First-principles data

We ran PBE0-D3(BJ)/SMD//B3LYP-D4 on the aqueous cleavage of the Si-N bond of Si(NH2)3-N(SiH3)2 (a cluster model of silicon nitride) by HF (3 further explicit waters, etchant at 1 mol/L, associative path) (remark: this method missed its lab check; in ωB97M-V/SMD it lies below a neighboring minimum, so is no barrier from that side) and found that its relative Gibbs energy of transition state 5 (Si–N scission, 25 °C, separated reactants = 0) is 13.8 kJ mol⁻¹.

When aqueous-phase HF$_2$⁻ attack cleaving the Si–O linkage of a SiF$_3$-OAs(OH)$_2$ cluster representing arsenic-doped oxide (associative attack at 1 molar etchant, with 3 more water molecules included explicitly) is calculated with r2SCAN-D4/SMD//B3LYP-D4 (remark: this method missed its lab check; in ωB97M-V/SMD it lies below a neighboring minimum, so is no barrier from that side), the Gibbs free energy change from the isolated reactants to the fifth transition state, which involves 3 hydrogen transfers, at 25 °C is -39.0 kJ mol⁻¹.